First-principles data

Compound  Case  Method  Remark  Result
bare W(110) slab  reaction C6H9* + H2O → BuCCH + OH* at a full inhibitor layer of 1-hexyne (bound by BuCCH → C6H9* + ½ H2; 5.4 per nm²), 1.48 nm² cell  rev-vdW-DF2//r2SCAN+rVV10  r2SCAN+rVV10 missed its lab check on layers' densities and losses  surface reaction barrier starting from the adsorbed state 0.37 eV; ETS relative to the separated reactants 0.04 eV; E(adsorbed products) − E(separated reactants) -1.44 eV; E(separated products) − E(separated reactants) 2.69 eV; desorption energy E_des of the gas-phase product 4.13 eV
aminated (001) facet of monoclinic HfO₂ with bridge sites occupied by NH₂ at 3.8 groups/nm² and OH at 3.8 groups/nm²  reaction C4H9S* + H* → BuSH at a full inhibitor layer of butanethiol (bound by BuSH + NH2* → C4H9S* + NH3; 3.8 per nm²), 1.06 nm² cell  HSE06-D3(BJ)//r2SCAN+rVV10  r2SCAN+rVV10 missed its lab check on layers' densities and losses; the slab has a lower form  reaction energy with products adsorbed 0.72 eV; overall reaction energy to the desorbed, non-interacting products 2.06 eV; desorption energy E_des of the gas-phase product 1.34 eV
TiN(111) ending in a complete oxygen layer at the would-be nitrogen sites, with every third O atom bonded to H  reaction O-H* + Ru(C6H6)(chd) → O-Ru(C6H6)(chd·H)* (Ru(C6H6)(chd) = (benzene)(1,3-cyclohexadiene)ruthenium), 0.93 nm² cell  r2SCAN+rVV10  not checked against measurements  ΔEr for forming the adsorbed products from the non-interacting reactants, with the surface annealed -0.56 eV
bare Cu(110) slab  tetrakis(dimethylamido)hafnium adsorbed on a full inhibitor layer of aniline (bound by aniline → C6H6N* + ½ H2; 3.7 per nm²), less one molecule per cell,, 1.08 nm² cell  r2SCAN+rVV10  -  d(N_ads–Cu_surf), shortest 2.10 Å; shortest distance from the molecule's Hf to an inhibitor's N 2.41 Å; z-position of the precursor Hf relative to the top heavy atom of the undisturbed layer -1.4 Å; net molecular charge in the adsorbed state (Bader partitioning) 0.08 e